According to harmonic transition-state theory on RPBE//rev-vdW-DF2, cleavage of hydrogen from surface-bound CH$_3$OH, with CH$_3$O and H both staying adsorbed, on Ni$_2$Al$_3$(10-11) terminated by aluminum has a log10 of the forward rate constant in s⁻¹ (200 °C) of 11.0, a log10 of the forward rate constant in s⁻¹ (300 °C) of 11.3, a log10 of the forward rate constant in s⁻¹ (400 °C) of 11.5, a log10 of the backward rate constant in s⁻¹ (300 °C, per site at unit coverages) of -1.6 and a log10 of the reaction probability per collision from the gas (300 °C) of -1.2.
At the r²SCAN level, diffusion of Zr along the Σ11 (113)[1-10] symmetric tilt GB in fcc Al (remark: this method missed its lab check) shows a migration barrier of the pair of substitutional Zr and a vacancy on Al sites (along [1-10]) of 0.91 eV and a migration barrier of the pair of substitutional Zr and a vacancy on Al sites (along [33-2]) of 1.39 eV.
According to rev-vdW-DF2, the reaction N2H4* → 2 NH2* on Ru(10-15) precovered with 5.9 C2H5 per nm² (1.35 nm² cell) (remark: the layer has a lower arrangement that the search missed; the layer rearranges into a higher form than its reference, and a lower one may exist; the search may have missed a lower arrangement of the layer) has a N-N distance in the transition state (breaking bond) of 1.94 Å, a magnitude of the transition state's imaginary frequency (rigid slab) of 346 cm-1, a net Bader charge on the adsorbate in the transition state of -0.19 e and a zero-point correction to the forward barrier of -0.08 eV.
At the binary-encounter-Bethe (BEB) theory on G0W0 levels//ωB97X-D3(BJ) level, gaseous BiMe3 (name: trimethylbismuth) (remark: not checked against measurements) shows a total electron-impact ionization cross section at 10 eV of 0.338 Å², a total electron-impact ionization cross section at 12 eV of 1.42 Å², a total electron-impact ionization cross section at 15 eV of 3.30 Å², a total electron-impact ionization cross section at 20 eV of 7.01 Å², a total electron-impact ionization cross section at 30 eV of 11.8 Å² and a total electron-impact ionization cross section at 50 eV of 15.1 Å².
According to rev-vdW-DF2, the band of the Mo-O stretch of O bonded to Mo (one mode per cell) at the reacting site before the step O-MoF5* + H2O → O-MoF4(OH)* + HF (earlier: MoF6 binds at O-H and loses F as HF) on OH-covered monoclinic HfO$_2$(-111) (2.3 terminal OH nm⁻², 2.3 bridging OH nm⁻²) (1.3 nm² cell) (remark: other bonds also changed, which the equation doesn't show) has a mean length of the stretching bonds of 1.676 Å.
At the r2SCAN+rVV10 level, polar orthorhombic (Pca21) Hf0.5Zr0.5O2 with N on 1.56% of the anion sites and F on 1.56% of the anion sites (stress-free, one quasi-random Hf16Zr16O62NF cell, uniform polarization reversal through the tetragonal structure) (remark: this method missed its lab check; real films switch at far lower fields) shows an intrinsic coercive field from the path's steepest slope (forward) of 15.2 MV/cm and an intrinsic coercive field from the path's steepest slope (backward) of 14.5 MV/cm.
At the TASK level, interstitial-type O defect near the interface of an orthorhombic Hf$_{0.5}$Zr$_{0.5}$O$_2$(100) layer on non-crystalline Al$_2$O$_3$ (4.1 Å into the amorphous Al2O3 from interface 1, bonded to 3 Al at charge 0, bonded to 3 Al at charge -2) (remark: one site in one model; a metastable level in HSE06; the defect moves or rebonds away from this site; its depth differs with its charge; the same calculation in HSE06 missed its lab check) shows a transition level above valence band of orthorhombic Hf0.5Zr0.5O2 (0/-1) of 2.27 eV.
At the rev-vdW-DF2 level, SiH$_3$SiH$_2$SiH$_2$ on the Si-terminated (112) surface of tetragonal MoSi$_2$ bearing 9.7 CO species per nm² (1.24 nm² cell) (remark: the surface itself rearranges; the layer rearranges into a lower form than its reference; an adsorbed state may be short-lived; the layer has a lower arrangement that the search missed; may include a further rebuilding of the surface) shows a shortest bond from adsorbate Si to surface Si of 2.40 Å, a longest Si-H bond length within the adsorbate of 1.50 Å and a longest Si-Si bond length within the adsorbate of 2.36 Å.
According to LAK on r2SCAN geometries, an O atom (bonded to 1 In and 2 Ga; to 2 In and 1 Ga without the defect; 2.36 Å from the defect) at an O vacancy (charge +2; the missing O was bonded to 2 In and 1 Ga; nearest metals In at 2.3 Å, Ga at 2.3 Å, In at 2.4 Å, Ga at 3.2 Å and In at 3.4 Å) in a-InGaO (In:Ga = 3:1) (remark: such values missed their lab check; a learned potential made the glass; includes a lasting rearrangement of the glass) has a quadrupole coupling C_Q of ¹⁷O of 5.31 MHz.
At the PBEsol ΔSCF on HSE06 geometries level, a Si atom (bonded to 1 O at 1.63 Å and 3 Si at 2.35 to 2.43 Å; 3.5 Å from the defect's centre; 0.7 Å into the Si from the interface) at an O vacancy with added 2 H (charge +2; 1.0 Å into the amorphous Al2O3 from the interface) in a stack of Al2O3 on Si(001) (remark: atoms' shifts narrowly missed their lab check; one small model of the interface; includes a wider rearrangement of the stack; the passivant doesn't stay bonded at the defect; the frozen core made Si's shifts 12% too large in test molecules) shows a core-level Si 2p binding-energy shift (relative to the same atom without the defect) of -1.41 eV, an initial-state part of the Si 2p shift (relative to the same atom without the defect) of -1.24 eV and a final-state (screening) part of the Si 2p shift (relative to the same atom without the defect) of -0.17 eV.
According to r2SCAN ΔSCF, an O atom (neighbours In at 2.10 Å (which has 6 O), In at 2.18 Å (6 O), In at 2.20 Å (4 O), In at 2.22 Å (6 O); 2.53 Å from the defect) at interstitial H (charge -1; as H on metal; nearest metals In at 1.8 Å, In at 2.3 Å, Ga at 2.5 Å, In at 3.2 Å and Ga at 3.5 Å) in a-InGaO (In:Ga = 2:1) (remark: not checked against measurements; a learned potential made the glass; usually not the lowest form at this charge; without the cell's charged background, about 0.2 eV higher per unit of positive charge) has a core-level O 1s binding-energy shift (relative to its element's mean in the defect-free film) of -0.65 eV.
At the LC-ωPBE level, an O vacancy near the interface of SiO$_2$ on both polar faces of 4H-SiC (3.1 Å into the amorphous SiO2 from interface 1, the Si face, (0001), of 4H-SiC against SiO2, total charge 0, reaction: Si-Si + a free H atom → Si• + H-Si, or a bridge of H) (remark: one path at one site in one model; not checked against measurements) shows an energy of the transition state relative to the neutral site alone and a free H atom of 1.50 eV and an energy of the final state relative to the neutral site alone and a free H atom of -0.85 eV.
According to r²SCAN, an O atom (bonded to 2 In, 1 Ga and 1 Zn; 3.19 Å from the defect) at an O vacancy holding one H (charge +1; as H on metal; the missing O was bonded to 1 In, 1 Ga and 1 Zn; nearest metals Ga at 1.9 Å, Zn at 2.2 Å, Zn at 2.7 Å, In at 3.0 Å and Ga at 3.7 Å) in amorphous multicomponent oxide with In, Ga and Zn cations in a mole ratio of 2:1:2 (remark: not checked against measurements; a learned potential made the glass; without the cell's charged background, about 0.2 eV higher per unit of positive charge; with the core hole its sign may differ) has an initial-state O 1s binding-energy shift (relative to its element's mean in the defect-free film) of 0.52 eV and an initial-state O 1s binding-energy shift (relative to the same atom without the defect) of 0.10 eV.
At the harmonic transition-state theory on RPBE//rev-vdW-DF2 level, RuCl2(CO)3(a) → RuCl2(CO)2(a) + CO(a), RuAl(110), Al/Ru termination (remark: the barrier may be too low, as DFT didn't follow the whole path; it probably has a faster way to split) shows a log10 of the forward rate constant in s⁻¹ (200 °C) of 10.4, a log10 of the forward rate constant in s⁻¹ (300 °C) of 10.8, a log10 of the forward rate constant in s⁻¹ (400 °C) of 11.2, a log10 of the backward rate constant in s⁻¹ (300 °C, per site at unit coverages) of 4.2 and a log10 of the reaction probability per collision from the gas (300 °C) of 0.0.
According to r2SCAN on HSE06 geometries, Cl substituting for C paired with a F interstitial defect in 4H-SiC (4H polytype, charge -1, spin 1/2, on the hexagonal site of C, about C1 symmetry, nucleus: Si with 3 C at 1.83 to 1.84 Å, 1 Cl at 2.53 Å and 2 Si at 2.64 Å, with the most spin) (remark: the isotropic part lacks core polarization) has an isotropic ²⁹Si hyperfine coupling a of -111 MHz and an axial ²⁹Si hyperfine coupling b (A∥ = a + 2b) of -45.3 MHz.
According to HSE, Al on a lattice site paired with B on a lattice site in cubic diamond (C) (charge +1, spin 1/2, about Cs symmetry, nucleus: C with 4 C at 1.50 to 1.56 Å, 1.5 Å from the atom with the most spin, mean of 2 alike) (remark: probably depends on the cell's size) has an isotropic ¹³C hyperfine coupling a of -7.22 MHz, an axial ¹³C hyperfine coupling b (A∥ = a + 2b) of 3.56 MHz, a net spin on the atom (in its Voronoi cell) of 0.018 electrons, a net s spin on the atom (in its PAW sphere) of -0.001 electrons and a net p spin on the atom (in its PAW sphere) of 0.011 electrons.
According to HSE06 on r2SCAN geometries, an O atom (bonded to 2 In and 1 Ga at 1.96 to 2.07 Å) in amorphous multicomponent oxide with In, Ga and Zn cations in a mole ratio of 3:1:1 (defect-free, quenched sample 5) (remark: such values missed their lab check; a learned potential made the glass) has a quadrupole coupling C_Q of ¹⁷O of 5.19 MHz.
According to rev-vdW-DF2, Pt(CH2CHCH2)2 adsorbed on Si-terminated PtSi(011) (axes b < a < c) precovered with 3.8 N(CH3)2 per nm² (1.58 nm² cell) (remark: this method missed its lab check on clean surfaces; it binds differently on the clean surface) has a change in adsorption energy from the clean surface (positive if weaker) of 2.05 eV.
According to ωB97M-V/C-PCM//B3LYP-D4, the NH$_3$-mediated oxidation of the Si-H linkage of cluster SiH(GeH$_3$)$_2$-H (SiGe model) by H$_2$O$_2$ in H2O (3 further explicit waters, etchant at 1 mol/L, its parts already together, multistep oxidation) (remark: this method missed its lab check; the change with temperature is unreliable) has a log10 of the Eyring rate per bond in s⁻¹ (80 °C, 1 mol/L of preassociated etchant) of -6.3.
At the r²SCAN level, an B atom occupying an Ru site in amorphous Ru$_{70}$Ta$_{30}$ (mean over sites) (remark: a learned potential made the glass) shows a Bader charge of B of -0.47 e, a Bader volume of B of 9.0 Å³, a magnetic moment of B of 0 μB and a distance from B to its nearest atom of 2.19 Å.
According to detailed balance with unit sticking on r2SCAN+rVV10//rev-vdW-DF2, Al(C2H5)2(dmap) adsorbed on Al-terminated NiAl(100) (dmap: 1-dimethylamino-2-propoxide) (remark: the same calculation in rev-vdW-DF2 missed its lab check on binding energies) has a log10 of the desorption rate constant in s⁻¹ (200 °C) of -6.7, a log10 of the desorption rate constant in s⁻¹ (300 °C) of -2.2 and a log10 of the desorption rate constant in s⁻¹ (400 °C) of 1.0.
At the r²SCAN level, a Ga atom (bonded to 4 O at 1.82 to 1.84 Å) in a-InGaO (In:Ga = 1:5) (defect-free, quenched sample 6) (remark: such values missed their lab check; a learned potential made the glass) shows a quadrupole coupling C_Q of ⁷¹Ga of -10.5 MHz and a field-gradient asymmetry η of 0.78.
According to optB86b-vdW, CdCl$_2$ on SnSe$_2$, parallel, at the midpoint between AbC AbC and AbC BcA stacking (sites lettered from the bottom, anions in capitals, strained to a common lattice) (remark: not checked against measurements) has an electrostatic potential step (vacuum above minus below) of 64.9 mV.
According to HSE06-D3(BJ)//r2SCAN+rVV10, the reaction O-H* + Zn(acac)2 → O-Zn(acac)* + Hacac (first ligand exchange) on hydroxylated wurtzite ZnO(0001), with 5.6 bridging OH per nm² (1.08 nm² cell) (remark: r2SCAN+rVV10 missed its lab check on barriers; crowded by its periodic images; the polar slab has an unscreened field) has an activation barrier (from the adsorbed state) of 1.32 eV, a transition-state energy (relative to the separated reactants) of -0.91 eV and a reverse barrier (from the adsorbed state) of 0.70 eV.